Computed values

1. MgTiO3, (0001) film, about 9 Å thick, with Ge for the outermost Mg: PBEsol theoretical E$_g$ (direct) 2.647 eV
2. SnGe2SiO8 (Pmmm): MACE-MPA-0+D3(BJ) (machine-learned potential) G$_H$ 122.5 GPa, aggregate Young's modulus Y (VRH) 309.8 GPa, Γ-point frequency of the computational cell's topmost phonon branch 875.2 cm⁻¹, ν (Hill average) 0.265, longitudinal wave speed c$_L$ in a polycrystal 8.062 km s⁻¹, polycrystalline shear wave velocity 4.561 km s⁻¹